Calculated properties

Pt$_{2}$SnSe$_{6}$ in C2/m by r2SCAN+rVV10 => hole density of states mass 1.1 m_e, effective density of valence states at 300 K 3e+19 per cm³, distance to the next valence band 0.48 eV
In$_{2}$Se$_{2}$S in C2/m by r2SCAN+rVV10 => hole density of states mass 3.4 m_e, effective density of valence states at 300 K 1.6e+20 per cm³, distance to the next valence band 0.09 eV
Mg2I3Br in C2/m by r2SCAN+rVV10 => hole density of states mass 1.8 m_e, effective density of valence states at 300 K 6e+19 per cm³, distance to the next valence band 0.10 eV
TlH$_{2}$SCl in Pmma by r2SCAN+rVV10 => hole density of states mass 0.65 m_e, effective density of valence states at 300 K 1.3e+19 per cm³, distance to the next valence band 0.88 eV
potassium pyruvate in P2$_{1}$/c by r2SCAN+rVV10 => hole density of states mass 14 m_e, effective density of valence states at 300 K 1.3e+21 per cm³, distance to the next valence band 0.00 eV
KTl$_{2}$SeF in P2$_{1}$/m by r2SCAN+rVV10 => hole density of states mass 2.3 m_e, effective density of valence states at 300 K 8.7e+19 per cm³, distance to the next valence band 0.04 eV
C$_{8}$H$_{8}$CuN$_{4}$NaO$_{2}$Se$_{4}$ in P2$_{1}$/c by r2SCAN+rVV10 => hole density of states mass 1.6 m_e, effective density of valence states at 300 K 5.2e+19 per cm³, distance to the next valence band 0.04 eV
YAlS$_{3}$ in Ama2 by r2SCAN+rVV10 => hole density of states mass 3.9 m_e, effective density of valence states at 300 K 1.9e+20 per cm³, distance to the next valence band 0.10 eV
LaBi$_{5}$O$_{9}$ in Cm by r2SCAN => hole density of states mass 9.6 m_e, effective density of valence states at 300 K 7.4e+20 per cm³, distance to the next valence band 0.20 eV
HoPaS$_{4}$ in P2/m by r2SCAN+rVV10 => hole density of states mass 1.9 m_e, effective density of valence states at 300 K 6.4e+19 per cm³, distance to the next valence band 0.50 eV
TaMoS4 in Cm by r2SCAN+rVV10 => hole density of states mass 3.3 m_e, effective density of valence states at 300 K 1.5e+20 per cm³, distance to the next valence band of its spin 0.28 eV
UTiCl$_{6}$ in C2/m by r2SCAN+U+rVV10 => hole density of states mass 4.9 m_e, effective density of valence states at 300 K 2.7e+20 per cm³, distance to the next valence band of its spin 0.00 eV
Pb$_{2}$ReF$_{8}$ in P$\bar{1}$ by r2SCAN+rVV10 => hole density of states mass 9.5 m_e, effective density of valence states at 300 K 7.3e+20 per cm³, distance to the next valence band of its spin 0.00 eV
Sn$_{2}$Se$_{3}$S in Pm by r2SCAN+rVV10 => hole density of states mass 1.8 m_e, effective density of valence states at 300 K 6.2e+19 per cm³, distance to the next valence band 0.08 eV
SrCI in C2/m by r2SCAN+rVV10 => hole density of states mass 1.5 m_e, effective density of valence states at 300 K 4.5e+19 per cm³, distance to the next valence band 0.07 eV
Pb2HgO2F2 in C2/m by r2SCAN => hole density of states mass 2.0 m_e, effective density of valence states at 300 K 6.8e+19 per cm³, distance to the next valence band 1.07 eV